Simulation summary

homogeneous gas reaction OsO<sub>4</sub> + NH<sub>3</sub> → OsO<sub>3</sub>(NH<sub>2</sub>)(OH) (addition route) by ωB97X-D3(BJ) -> q<sub>Hirshfeld</sub>(Os) in the first reactant 0.97 e, internuclear distance of the reacting H–N bond in the second reactant 1.01 Å, MBO(H–N) for the reacting bond in the second reactant 1.00